Calculated properties

| Formula | Symmetry | Method | Result | measured |
|---|---|---|---|---|
| tetragonal Bi1 Ni1 O6 Sr2 | I4/m | r2SCAN | density 6.91 g/cm³; energy above competing phases 120 meV/atom; cohesive energy 4.61 eV/atom | - |
| orthorhombic Nb1 Si1 | Cmcm | r2SCAN | density 6.55 g/cm³; energy above competing phases 41 meV/atom; cohesive energy 6.16 eV/atom; states at Fermi level 0.51 per eV per atom | - |
| cubic Fe1 Li1 Si1 V1 | F-43m | r2SCAN | density 5.41 g/cm³; energy above competing phases 44 meV/atom; cohesive energy 4.22 eV/atom | - |
| monoclinic Se1 Te2 Th1 | P21/m | r2SCAN | density 6.93 g/cm³; energy above competing phases -5 meV/atom; cohesive energy 4.60 eV/atom | - |
| hexagonal Co1 N2 W1 | P63/mmc | PBE | density 11.59 g/cm³; energy above competing phases 151 meV/atom; cohesive energy 6.12 eV/atom; states at Fermi level 0.08 per eV per atom | - |
| Rb2NiP2 | Cmcm | r2SCAN+rVV10 | density 3.88 g/cm³; cohesive energy 3.04 eV/atom; states at Fermi level 0.77 per eV per atom | - |
| rhombohedral B1 O3 Sb1 | R3c | r2SCAN | density 4.24 g/cm³; energy above competing phases 77 meV/atom; cohesive energy 5.37 eV/atom | - |
| orthorhombic Ir3 Si4 V9 | Pmm2 | r2SCAN | density 9.25 g/cm³; cohesive energy 5.76 eV/atom; states at Fermi level 0.572 per eV per atom | - |
| monoclinic Ba1 Li3 Mg1 | C2 | r2SCAN | density 2.01 g/cm³; cohesive energy 1.70 eV/atom | - |
| triclinic Al2 Rb2 S1 Se3 | P1 | r2SCAN+rVV10 | density 3.42 g/cm³; energy above competing phases 25 meV/atom; cohesive energy 3.92 eV/atom | - |
| zinc rhodium oxide spinel | - | r2SCAN | density 7.20 g/cm³; energy above competing phases -39 meV/atom; cohesive energy 4.53 eV/atom | - |
| K2MgCrF6 | P4/mmm | r2SCAN | density 3.29 g/cm³; energy above competing phases 51 meV/atom; cohesive energy 4.43 eV/atom | - |
| Ruddlesden-Popper Sr3Cr2O7 | I4/mmm | r2SCAN+U+rVV10 | density 5.46 g/cm³; energy above competing phases -4 meV/atom | - |
| rhombohedral Cr3 La1 O6 | R-3 | r2SCAN+U | density 5.86 g/cm³ | - |
| orthorhombic Cl1 Nd3 O4 | Pmma | r2SCAN | density 6.76 g/cm³; energy above competing phases 169 meV/atom | - |
| rhombohedral As5 Cd2 La4 Pt2 | R-3m | r2SCAN | density 7.99 g/cm³; energy above competing phases 54 meV/atom; cohesive energy 4.61 eV/atom; states at Fermi level 0.45 per eV per atom | - |
| Hg2GeSe4 | I-4 | r2SCAN+rVV10 | density 7.09 g/cm³; energy above competing phases -15 meV/atom; cohesive energy 2.61 eV/atom | density 7.231 g/cm³ (low-temperature tetragonal, calculated from lattice parameters, X-ray) |
| monoclinic As2 Co2 O5 | C2 | r2SCAN+U | density 4.05 g/cm³ | - |
| rhombohedral C2 Cu1 Fe1 O6 | R-3 | r2SCAN | density 4.22 g/cm³; energy above competing phases 12 meV/atom; cohesive energy 5.40 eV/atom | - |
| trigonal As1 Au1 Cs2 | P3121 | r2SCAN | density 5.58 g/cm³; energy above competing phases 40 meV/atom; cohesive energy 2.49 eV/atom | - |
| monoclinic Cl8 H1 P1 | Cm | r2SCAN+D4 | density 1.91 g/cm³; energy above competing phases -6 meV/atom | - |
| tetragonal Ba1 Cu2 Te2 | I4/mmm | r2SCAN+rVV10 | density 6.81 g/cm³; cohesive energy 3.92 eV/atom | - |
| 2H delafossite cuprous aluminate | - | r2SCAN | density 5.14 g/cm³; energy above competing phases -30 meV/atom; cohesive energy 5.58 eV/atom | CuAlO2 (delafossite, R-3m): density 5.06 g/cm³ |
| rhombohedral Ac1 Al1 Cl6 | R3 | r2SCAN+rVV10 | density 3.80 g/cm³; energy above competing phases 99 meV/atom; cohesive energy 4.24 eV/atom | - |